First-principles data

Crystal & Case & Functional & Remark & Result \\
\hline
dried amorphous SiO2, with strained, exposed Si and 1.4 free OH per nm² & Si atom (in H5Si2; bonded to 3 H and Si) of reacted Si2H6 (split into H5Si2 (on O) and H (on Si)), coverage 0.69 per nm² & r2SCAN ΔSCF on r2SCAN+rVV10 geometries & not checked against measurements; one small patch, and a learned potential made the glass; the surface is metastable, as it has a lower form; other products may be lower & Si 2p3/2 XPS chemical shift referenced to the Si atom bonded to Si and 3 H in the free Si$_{2}$H$_{6}$ molecule -0.77 eV; Si 2p3/2 BE shift due to initial-state effects (ref. Si bound to 3 H and Si in Si$_{2}$H$_{6}$ vapour) 0.06 eV; relaxation contribution to the Si 2p3/2 chemical shift, referenced to silicon bonded to 3 H and one Si in the free Si$_{2}$H$_{6}$ molecule -0.83 eV \\
bare Ir(111) & Si atom (bonded to 2 F, and to 2 Ir of the surface) of intact adsorbed SiF2, coverage 0.98 per nm² & PBEsol ΔSCF on r2SCAN+rVV10 geometries & not checked against measurements & Si 2p3/2 binding energy shift relative to Si bonded to 2 F in gas-phase SiF$_{2}$, with the work function of the adsorbate-free surface added -3.94 eV \\
hydroxylated α-Al2O3(1-102), with 4.1 terminal OH and 4.1 bridging OH per nm² & Si atom (in C3H9Si; bonded to 3 C, and to O of the surface) of the adsorbed product of the step O-H* + SiMe3(NMe2) → O-SiMe3* + HNMe2, coverage 0.82 per nm² & PBEsol ΔSCF on r2SCAN+rVV10 geometries & not checked against measurements; the product may have lower forms & chemical shift of the silicon 2p3/2 binding energy relative to Si with one N and 3 C neighbours in N,N-dimethyltrimethylsilylamine vapour -0.79 eV \\
clean (001)-oriented C54 TiSi$_{2}$ surface & Si atom (bonded to 2 H and 2 Cl, and to Ti and 2 Si of the surface) of intact adsorbed SiH2Cl2, θ = 0.64 nm⁻² & RPBE ΔSCF on r2SCAN+rVV10 geometries & not checked against measurements; the thin slab distorts; the surface is metastable, as it has a lower form; at best metastable, as a reacted form is lower & Si 2p3/2 core-level shift relative to Si bonded to 2 H and 2 Cl in gas-phase SiH$_{2}$Cl$_{2}$ after adding the work function of the adsorbate-free surface -4.05 eV \\